OFR2 run on perovskite lanthanum lutetium oxide finished: median photon energy of the optical transitions = 8.252 eV